DFT results

| Crystal | Space group | Functional | Result |
|---|---|---|---|
| Na$_3$LaH$_2$O$_2$ | I4/mmm, #139 | hybrid DFT (HSE06) | calculated smallest valence-to-conduction band separation at the same k-point 4.54 eV; calculated E$_g$^SOC 4.39 eV; mass per unit volume 3.44 g/cm³; energy relative to competing phases 75 meV atom⁻¹ |
| Sn2(OH)Cl2F3 | C2/m | hybrid DFT (HSE06) | calculated smallest valence-to-conduction band separation at the same k-point 4.45 eV |